Q: What does r2SCAN give for YAlC (Cmcm)?
A: The CIELAB a* − b* is -8.

Task: estimate the r2SCAN result for diyttrium carbide electride (R-3m, no. 166).
Answer: CIELAB a* − b* -6

Task: estimate the r2SCAN result for Sc6Ir7Al16 (Fm-3m, no. 225).
Answer: CIELAB a* − b* -8

Q: What does r2SCAN give for Li7Zn5Ge3 (P3m1, no. 156)?
A: The CIELAB a* − b* is 2.

Q: What does r2SCAN give for Li6Cu8Cd15 (R-3m, no. 166) (wavelength: 633, thickness: 10)?
A: The CIELAB a* − b* is -14.